{"compound": "Mg3ScN3", "space_group": "#51", "method": "DFT-r2SCAN", "volume [Å³/atom]": 13}
{"compound": "epsilon1-Cu3Ge", "space_group": "#59", "system": "non-spin-polarized", "method": "r²SCAN+rVV10", "volume [Å³/atom]": 12}
{"compound": "Ti2P4TeSe11", "space_group": "#1", "method": "r²SCANh", "volume [Å³/atom]": 30}
{"compound": "CuAuCrO5", "space_group": "#12", "method": "r²SCAN+U", "volume [Å³/atom]": 14}
{"compound": "ZnP4", "space_group": "#14", "method": "DFT-r2SCAN", "volume [Å³/atom]": 18}
{"compound": "Pd5Si2F2", "space_group": "#4", "method": "DFT-r2SCAN", "volume [Å³/atom]": 16}
{"compound": "YAuF6", "space_group": "#67", "method": "DFT-r2SCAN", "volume [Å³/atom]": 15}
{"compound": "Mn2Ni3Ga", "space_group": "C2/m", "method": "DFT-r2SCAN", "volume [Å³/atom]": 12}
{"compound": "ZnGa2TiO6", "space_group": "#8", "system": "non-spin-polarized", "method": "DFT-r2SCAN", "volume [Å³/atom]": 10}
{"compound": "BeCdSn2As2", "space_group": "#186", "method": "r²SCAN+rVV10", "volume [Å³/atom]": 27}
{"compound": "SrTa2H6", "space_group": "Fd-3m", "method": "DFT-r2SCAN", "volume [Å³/atom]": 10}
{"compound": "MgPdCu", "space_group": "#99", "method": "DFT-r2SCAN", "volume [Å³/atom]": 14}
{"compound": "Fe2NF3", "space_group": "#14", "method": "r²SCAN+U", "volume [Å³/atom]": 13}
{"compound": "In8C", "space_group": "P-3m1", "method": "DFT-r2SCAN", "volume [Å³/atom]": 26}
{"compound": "ScAl3O6", "space_group": "#14", "method": "DFT-r2SCAN", "volume [Å³/atom]": 11}
{"compound": "Ba2Ag4O3", "space_group": "#71", "method": "DFT-r2SCAN", "volume [Å³/atom]": 18}
{"compound": "Si17As12", "space_group": "F-43m", "method": "DFT-HSE06", "volume [Å³/atom]": 26}
{"compound": "RuIr2O7", "space_group": "P21212", "method": "r²SCAN+rVV10", "volume [Å³/atom]": 10}
{"compound": "FeRuIr", "space_group": "#156", "method": "DFT-r2SCAN", "volume [Å³/atom]": 13}
{"compound": "NiFe2O4", "space_group": "#12", "method": "r²SCAN+U", "volume [Å³/atom]": 10}
{"compound": "CoSnF4", "space_group": "#140", "method": "r²SCAN+U+rVV10", "volume [Å³/atom]": 14}
{"compound": "Co3RhSi2", "space_group": "Pmn21", "method": "DFT-r2SCAN", "volume [Å³/atom]": 12}
{"compound": "Ca3ScAlSb4", "space_group": "#1", "method": "DFT-r2SCAN", "volume [Å³/atom]": 29}
{"compound": "MnBe2", "space_group": "#194", "method": "DFT-r2SCAN", "volume [Å³/atom]": 9}
{"compound": "Re2Ru3Os2Ir5", "space_group": "#6", "method": "DFT-r2SCAN", "volume [Å³/atom]": 14}
{"compound": "Mg2IrO4", "space_group": "#12", "method": "DFT-r2SCAN", "volume [Å³/atom]": 10}
{"compound": "K13Cu15Te14", "space_group": "P3", "method": "HSE06+D3", "volume [Å³/atom]": 26}
{"compound": "Zn4SiN4", "space_group": "#82", "method": "DFT-r2SCAN", "volume [Å³/atom]": 13}
{"compound": "Sr2MoO5", "space_group": "#14", "method": "DFT-r2SCAN", "volume [Å³/atom]": 14}
{"compound": "Zn3Sb2P4", "space_group": "#14", "system": "non-spin-polarized", "method": "r²SCAN+rVV10", "volume [Å³/atom]": 23}
{"compound": "Cu2ZnGeS4", "space_group": "#111", "method": "DFT-r2SCAN", "volume [Å³/atom]": 19}
{"compound": "MoSbO5", "space_group": "#2", "method": "r²SCAN+rVV10", "volume [Å³/atom]": 12}